gas-phase reaction InMe2(CH2Ph) → InMe2 + CH2Ph
functional: PBE0-D3(BJ)
R(In-C_LG) in the reactant, LG = leaving group: 2.198 Å
total Wiberg-Mayer bond order to the leaving ligand: 0.74
relaxed force constant of the bond that breaks: 164 N/m
q<sub>Bader</sub>(LG), reactant (LG = leaving group): -0.45 e
vertical electronic dissociation energy (unrelaxed fragments): 264 kJ mol⁻¹

gas-phase reaction InH2(nPr) → InH2 + nPr
functional: PBE0-D3(BJ)
R(In-C_LG) in the reactant, LG = leaving group: 2.168 Å
total Wiberg-Mayer bond order to the leaving ligand: 0.87
relaxed force constant of the bond that breaks: 182 N/m
q<sub>Bader</sub>(LG), reactant (LG = leaving group): -0.37 e
vertical electronic dissociation energy (unrelaxed fragments): 288 kJ mol⁻¹

gas-phase reaction InH2(iPr) → InH2 + iPr
functional: PBE0-D3(BJ)
R(In-C_LG) in the reactant, LG = leaving group: 2.181 Å
total Wiberg-Mayer bond order to the leaving ligand: 0.84
relaxed force constant of the bond that breaks: 174 N/m
q<sub>Bader</sub>(LG), reactant (LG = leaving group): -0.36 e
vertical electronic dissociation energy (unrelaxed fragments): 263 kJ mol⁻¹

gas-phase reaction In(dmp)3 → In(dmp)2 + dmp, dmp: 3-dimethylaminopropyl
functional: PBE0-D3(BJ)
R(In-C_LG) in the reactant, LG = leaving group: 2.197 Å
R(In-N_LG) in the reactant, LG = leaving group: 3.589 Å
total Wiberg-Mayer bond order to the leaving ligand: 0.80
relaxed force constant of the bond that breaks: 164 N/m
q<sub>Bader</sub>(LG), reactant (LG = leaving group): -0.45 e
vertical electronic dissociation energy (unrelaxed fragments): 318 kJ mol⁻¹

the gas-phase reaction InMe2(OMe) → InMe(OMe) + Me
functional: PBE0-D3(BJ)
R(In-C_LG) in the reactant, LG = leaving group: 2.144 Å
total Wiberg-Mayer bond order to the leaving ligand: 0.85
relaxed force constant of the bond that breaks: 193 N/m
q<sub>Bader</sub>(LG), reactant (LG = leaving group): -0.36 e
vertical electronic dissociation energy (unrelaxed fragments): 299 kJ mol⁻¹

gas-phase reaction InMe2(SiH3) → InMe(SiH3) + Me
functional: PBE0-D3(BJ)
R(In-C_LG) in the reactant, LG = leaving group: 2.164 Å
total Wiberg-Mayer bond order to the leaving ligand: 0.86
relaxed force constant of the bond that breaks: 185 N/m
q<sub>Bader</sub>(LG), reactant (LG = leaving group): -0.40 e
vertical electronic dissociation energy (unrelaxed fragments): 300 kJ mol⁻¹

gas-phase reaction InMe(OMe)2 → In(OMe)2 + Me
functional: PBE0-D3(BJ)
R(In-C_LG) in the reactant, LG = leaving group: 2.123 Å
total Wiberg-Mayer bond order to the leaving ligand: 0.91
relaxed force constant of the bond that breaks: 208 N/m
q<sub>Bader</sub>(LG), reactant (LG = leaving group): -0.29 e
vertical electronic dissociation energy (unrelaxed fragments): 307 kJ mol⁻¹

gas-phase reaction In(tBu)3 → In(tBu)2 + tBu
functional: PBE0-D3(BJ)
R(In-C_LG) in the reactant, LG = leaving group: 2.217 Å
total Wiberg-Mayer bond order to the leaving ligand: 0.76
relaxed force constant of the bond that breaks: 153 N/m
q<sub>Bader</sub>(LG), reactant (LG = leaving group): -0.39 e
vertical electronic dissociation energy (unrelaxed fragments): 238 kJ mol⁻¹